Simulation summary

α-cristobalite SiO2(101) with 4.9 single silanols per nm², band of the antisymmetric Si-O stretch of O bonded to C and Si (mixed with the skeletal bend at Si bonded to C and three O; 2 modes per cell) at the reacting site after the step O-H* + Si(nPr)(OMe)3 → O-Si(nPr)(OMe)2* + MeOH, 1.6 nm² cell
functional: r²SCAN+rVV10
remark: such values missed their lab check in r2SCAN+rVV10; the product may have lower forms
harmonic wavenumber of the band's lowest mode: 799 cm-1
harmonic wavenumber of the band's highest mode: 824 cm-1